Within r2SCAN+U, orthorhombic BaLaCrTiO6 (space group Pmma, no. 51) is found to have a total magnetic moment per atom of 0.00 μB per atom.
MnSbTe2I (space group C2/m) was studied in r2SCAN+rVV10, where its total magnetic moment per atom equals 0.00 μB per atom.